First-principles data

Co replacing Ir in monoclinic Ir1 La1 O4 (P2_1/c) (substituted fraction x = 1/4) was studied in HSE06, where its net spin magnetisation per cell equals 2 μ_B and its max. atomic spin moment ms equals 1.849 μ_B.

Si substituting for As in BiAsSe3 (R3m) (1 in 7) was studied in r2SCAN+rVV10, where its net spin magnetisation per cell equals 1 μ_B and its max. atomic spin moment ms equals 0.258 μ_B.

Within r2SCAN+rVV10, the neutral In vacancy (site 1 of 2) in triclinic Ga3 In2 P4 Sb1 (P1) (supercell of 30 atoms) (remark: doubtful) is found to have a net spin magnetisation per cell of 1 μ_B.

Within HSE06, Cu substituting for Fe in cubic BaFeO3 (Pm-3m) (1 in 7) (remark: doubtful) is found to have a net spin magnetisation per cell of 21 μ_B.

Sb replacing Sn (next to 4 S and 2 Se) in monoclinic Hf1 S2 Se2 Sn1 (C2/m) (substituted fraction x = 1/4) was studied in HISS (remark: doubtful), where its net spin magnetisation per cell equals 0.500 μ_B and its max. atomic spin moment ms equals 0.075 μ_B.

Within HSE06, Mn replacing Fe (site 2 of 2) in rhombohedral Fe2 O6 Sn1 Tl1 (R3) (substituted fraction x = 1/8) (remark: doubtful: the cells may differ in a second way, such as a distortion that only some of them made, so their differences needn't come from the stated change) is found to have a net spin magnetisation per cell of 0.866 μ_B.

Within optPBE-vdW, a neutral F vacancy (site 1 of 3) in ScMnF5 (C2/c) (28-atom cell) is found to have a net spin magnetisation per cell of 19 μ_B and a max. atomic spin moment ms of 4.559 μ_B.

Within LDA, the neutral Te vacancy (site 5 of 6) in monoclinic Ge6 S1 Sn1 Te6 (Cm) (supercell of 42 atoms) is found to have a net spin magnetisation per cell of 0.001 μ_B and a max. atomic spin moment ms of 0.000 μ_B.